Within r2SCAN+rVV10, a neutral In-on-Sr antisite (next to 4 Au and 12 In) in Sr2AuIn7 [P4mm] (30-atom cell, from the pure elements) (remark: doubtful: it includes the strain energy of another functional's geometry) is found to have a defect formation enthalpy ΔHf of 2.57 eV.

Within r2SCAN, Al substituting for V (9-fold site) in SrV3O7 [Pmmn] (1 in 12) is found to have a cell length a of 5.225 Å, a lattice constant b of 10.46 Å, a cell parameter along the c axis of 5.380 Å, an avg. dopant–NN distance of 1.719 Å and a ΔV/V (per-atom volumes) of -1.724 %.